Computed values

| formula | symmetry | case | theory | result | observed |
|---|---|---|---|---|---|
| Y3FeAl3Sn2 | P-62m | - | r2SCAN | lattice constant a 7.228 Å; lattice constant c 4.285 Å; density 5.488 g/cm³; mean distance to the nearest neighbour 2.751 Å; shortest distance between two atoms 2.640 Å | - |
| Gd5Se2O10Br3 | C2/m | In-for-Se substitution, 1 of 4 replaced | PBEsol | lattice constant a 12.24 Å; lattice constant b 5.473 Å; lattice constant c 10.29 Å; mean distance from the doped site to its 3 nearest neighbours 2.114 Å; change in volume per atom 2.369 % | - |
| SrLaRu2Ge2 | P4mm | - | r2SCAN | lattice constant a 4.359 Å; lattice constant c 7.178 Å | - |
| MnBi2S4 | I41/amd | Cr-for-Mn substitution, 1 of 4 replaced | PBEsol | lattice constant a 7.838 Å; lattice constant c 11.11 Å; mean distance from the doped site to its 4 nearest neighbours 2.299 Å; change in volume per atom -0.443 % | - |
| Ca2Al3Si4 | P21 | - | PBEsol | lattice constant a 5.627 Å; lattice constant b 7.908 Å; lattice constant c 7.906 Å | - |
| RbAgPtF6 | P312 | O-for-F substitution, 16.7% O-doped | r2SCAN | lattice constant a 5.738 Å; lattice constant c 5.804 Å; mean distance from the doped site to its nearest neighbour 1.894 Å; change in volume per atom -2.782 % | - |
| CoAg4Al3 | R3m | - | PBEsol | lattice constant a 2.845 Å; lattice constant c 52.13 Å | - |
| kesterite-type Cu2ZnGeTe4 | - | - | r2SCAN | lattice constant a 6.023 Å; lattice constant c 11.99 Å; density 5.921 g/cm³; mean distance to the nearest neighbour 2.579 Å; mean distance from Te to its 4 nearest neighbours 2.605 Å | Cu2ZnGeTe4 (stannite, I-42m): density 6.067 g/cm³ (300 K, X-ray) |
| TlHgGaF6 | P312 | In-for-Tl substitution, 25% In-doped | HSE06 | lattice constant a 5.747 Å; lattice constant c 5.816 Å; mean distance from the doped site to its 6 nearest neighbours 2.831 Å; change in volume per atom -0.573 % | - |
| SrZrO3 | Pnma | C substituting for O (site 1 of 2), 1 in 24 | HSE06 | lattice constant a 5.818 Å; lattice constant b 8.321 Å; lattice constant c 5.773 Å; mean distance from the doped site to its 2 nearest neighbours 2.261 Å; change in volume per atom 1.357 % | - |
| SrPdRhGe2 | P4/nmm | - | r2SCAN | lattice constant a 4.255 Å; lattice constant c 10.62 Å | - |
| B8 barium oxide | - | Br-for-O substitution, 4.17% Br-doped | r2SCAN | lattice constant a 3.821 Å; lattice constant c 6.707 Å; mean distance from the doped site to its 6 nearest neighbours 3.086 Å; change in volume per atom 3.226 % | - |
| strontium zinc tungstate (Sr2ZnWO6) | I4/m | K-for-Sr substitution, 1 of 6 replaced | r2SCAN | lattice constant a 5.566 Å; lattice constant c 8.017 Å; mean distance from the doped site to its 12 nearest neighbours 2.843 Å; change in volume per atom -0.483 % | - |
| Pd2SbTe3 | P-3 | - | r2SCAN | lattice constant a 8.136 Å; lattice constant c 5.154 Å | - |
| NbMoS2Se2 | Pm | As-for-Se substitution (site 4 of 4), 1 of 8 replaced | r²SCAN+D3(BJ) | lattice constant a 5.729 Å; lattice constant b 3.292 Å; lattice constant c 12.67 Å; mean distance from the doped site to its 3 nearest neighbours 2.617 Å; change in volume per atom -0.469 % | - |
| TiPt4Se10 | P-3m1 | - | r²SCAN+D3(BJ) | lattice constant a 3.695 Å; lattice constant c 27.20 Å | - |